Simulation summary

crystal  case  method  remark  result
amorphous oxide with a metal composition of In:Ga:Zn = 2:2:1  Ga atom (bonded to 4 O; 2.28 Å from the defect) at interstitial H (charge -1; as a hydroxyl; nearest metals Ga at 2.3 Å, Ga at 2.8 Å, In at 2.9 Å, Zn at 2.9 Å and In at 3.3 Å)  LAK on r2SCAN geometries  such values missed their lab check; a learned potential made the glass; metals trap two of the electrons, and in HSE06 such forms are almost never as stable as charge +1; includes a lasting rearrangement of the glass  ⁷¹Ga NMR quadrupolar coupling parameter C_Q -15.4 MHz
amorphous oxide with a metal composition of In:Ga:Zn = 4:2:3  Ga atom (bonded to 5 O at 1.90 to 2.01 Å), defect-free, melt-quenched sample 1  HSE06 on r2SCAN geometries  such values missed their lab check; a learned potential made the glass  ⁷¹Ga NMR quadrupolar coupling parameter C_Q 22.2 MHz
amorphous InGaZnO4 of low density (4.75 g/cm³)  Ga atom (bonded to 4 O at 1.83 to 1.88 Å) (the higher in coupling of 2 such), defect-free, quenched sample 3  HSE06 on r2SCAN geometries  such values missed their lab check; a learned potential made the glass; the sign means little, as η is near 1  ⁷¹Ga NMR quadrupolar coupling parameter C_Q 17.7 MHz
amorphous ternary oxide containing indium and gallium in a mole ratio of 3 to 1  Ga atom (bonded to 4 O; 3.39 Å from the defect) at an O vacancy holding one H (charge +1; as H on metal; the missing O was bonded to 3 In and 1 Ga; nearest metals Ga at 1.7 Å, In at 2.2 Å, In at 2.5 Å, Ga at 3.3 Å and In at 3.4 Å)  HSE06 on r2SCAN geometries  such values missed their lab check; a learned potential made the glass  ⁷¹Ga NMR quadrupolar coupling parameter C_Q 21.5 MHz
amorphous oxide with a metal composition of In:Ga:Zn = 2:1:1  Ga atom (bonded to 5 O; to 4 O without the defect; 3.59 Å from the defect) at an O vacancy holding one H (charge -1; as H on metal; the missing O was bonded to 2 In and 2 Zn; nearest metals Zn at 1.5 Å, Zn at 2.1 Å, In at 2.5 Å, In at 2.5 Å and In at 2.9 Å)  HSE06 on r2SCAN geometries  such values missed their lab check; a learned potential made the glass; it may ionize in a larger cell; metals trap two of the electrons, and in HSE06 such forms are almost never as stable as charge +1; includes a lasting rearrangement of the glass  ⁷¹Ga NMR quadrupolar coupling parameter C_Q 21.3 MHz
Ga2O3 in the amorphous state  Ga atom (bonded to 5 O; to 4 O without the defect; 2.35 Å from the defect) at interstitial H (charge +1; as a hydroxyl; nearest metals Ga at 2.3 Å, Ga at 2.4 Å, Ga at 2.5 Å, Ga at 2.7 Å and Ga at 3.1 Å)  r2SCAN meta-GGA  such values missed their lab check; a learned potential made the glass  ⁷¹Ga NMR quadrupolar coupling parameter C_Q -7.5 MHz; quadrupolar asymmetry 0.45
amorphous ternary oxide containing gallium and zinc in a mole ratio of 5 to 1  Ga atom (bonded to 4 O at 1.81 to 1.92 Å), defect-free, melt-quenched sample 2  r2SCAN with semicore states  such values missed their lab check; a learned potential made the glass; the sign means little, as η is near 1  ⁷¹Ga NMR quadrupolar coupling parameter C_Q 15.6 MHz
amorphous oxide with a metal composition of In:Ga:Zn = 2:3:1  Ga atom (bonded to 4 O at 1.83 to 1.90 Å), defect-free, melt-quenched sample 1  LAK on r2SCAN geometries  such values missed their lab check; a learned potential made the glass  ⁷¹Ga NMR quadrupolar coupling parameter C_Q 7.6 MHz
amorphous oxide with a metal composition of In:Ga:Zn = 1:4:1  Ga atom (neighbours O at 1.93, 1.95, 1.98 and 2.02 Å; H at 1.56 Å; nearest metal Ga at 3.01 Å; 1.56 Å from the defect) at interstitial H (charge -1; as H on metal; nearest metals Ga at 1.6 Å, Zn at 2.5 Å, Ga at 2.7 Å, In at 2.9 Å and In at 3.3 Å)  r2SCAN meta-GGA  such values missed their lab check; a learned potential made the glass; usually not the lowest form at this charge  ⁷¹Ga NMR quadrupolar coupling parameter C_Q -22.6 MHz; quadrupolar asymmetry 0.55
amorphous oxide with a metal composition of In:Ga:Zn = 1:3:2  Ga atom (bonded to 5 O; 3.73 Å from the defect) at an O vacancy holding one H (charge +1; as H on metal; the missing O was bonded to 2 In, 1 Ga and 1 Zn; nearest metals In at 2.1 Å, In at 2.2 Å, Ga at 2.2 Å, Zn at 2.6 Å and Zn at 3.6 Å)  HSE06 on r2SCAN geometries  such values missed their lab check; a learned potential made the glass  ⁷¹Ga NMR quadrupolar coupling parameter C_Q 17.4 MHz
amorphous ternary oxide containing gallium and zinc in a mole ratio of 2 to 1  Ga atom (bonded to 5 O; to 4 O without the defect; 3.88 Å from the defect) at an O vacancy holding two H (charge 0; as two H on metals; the missing O was bonded to 3 Ga; nearest metals Ga at 1.6 Å, Ga at 2.2 Å, Ga at 3.1 Å, Zn at 3.2 Å and Ga at 3.3 Å)  r2SCAN meta-GGA  such values missed their lab check; a learned potential made the glass  ⁷¹Ga NMR quadrupolar coupling parameter C_Q -10.7 MHz; quadrupolar asymmetry 0.68
amorphous oxide with a metal composition of In:Ga:Zn = 3:1:2  Ga atom (bonded to 4 O; 3.87 Å from the defect) at interstitial H (charge +1; as a hydroxyl; nearest metals Zn at 2.3 Å, Zn at 2.3 Å, In at 2.6 Å, In at 2.9 Å and In at 3.0 Å)  HSE06 on r2SCAN geometries  such values missed their lab check; a learned potential made the glass  ⁷¹Ga NMR quadrupolar coupling parameter C_Q -16.5 MHz
amorphous ternary oxide containing indium and gallium in a mole ratio of 1 to 2  Ga atom (bonded to 5 O; to 6 O without the defect; 2.40 Å from the defect) at an O vacancy holding one H (charge -1; as H on metal; the missing O was bonded to 1 In and 3 Ga; nearest metals In at 2.0 Å, Ga at 2.1 Å, Ga at 2.2 Å, Ga at 2.4 Å and Ga at 3.2 Å)  r2SCAN meta-GGA  such values missed their lab check; a learned potential made the glass; metals trap two of the electrons, and in HSE06 such forms are almost never as stable as charge +1  ⁷¹Ga NMR quadrupolar coupling parameter C_Q -26.1 MHz; quadrupolar asymmetry 0.44
amorphous In-Ga oxide (In:Ga = 1:1)  Ga atom (bonded to 4 O; to 5 O without the defect; 2.29 Å from the defect) at an O vacancy (charge +2; the missing O was bonded to 2 In and 1 Ga; nearest metals In at 2.2 Å, In at 2.2 Å, Ga at 2.3 Å, Ga at 3.5 Å and Ga at 3.5 Å)  LAK on r2SCAN geometries  such values missed their lab check; a learned potential made the glass  ⁷¹Ga NMR quadrupolar coupling parameter C_Q -16.2 MHz
amorphous oxide with a metal composition of In:Ga:Zn = 3:2:1  Ga atom (bonded to 4 O; 3.86 Å from the defect) at an O vacancy (charge +2; the missing O was bonded to 2 In and 1 Ga; nearest metals In at 2.0 Å, In at 2.4 Å, Ga at 2.6 Å, Ga at 3.0 Å and Ga at 3.4 Å)  r2SCAN meta-GGA  such values missed their lab check; a learned potential made the glass; the sign means little, as η is near 1  ⁷¹Ga NMR quadrupolar coupling parameter C_Q -28.9 MHz; quadrupolar asymmetry 0.96
amorphous oxide with a metal composition of In:Ga:Zn = 5:1:6  Ga atom (bonded to 5 O; 3.08 Å from the defect) at interstitial H (charge -1; as H on metal; nearest metals Zn at 1.6 Å, In at 2.0 Å, Zn at 3.0 Å, Ga at 3.1 Å and Zn at 3.2 Å)  HSE06 on r2SCAN geometries  such values missed their lab check; a learned potential made the glass; usually not the lowest form at this charge; the sign means little, as η is near 1  ⁷¹Ga NMR quadrupolar coupling parameter C_Q -14.5 MHz